MoCo₂B₄ [Immm, #71], (001) surface plane, 12.4 Å film | PBEsol | electronic density of states near the Fermi level (within about 0.2 eV) 0.399 states/eV per atom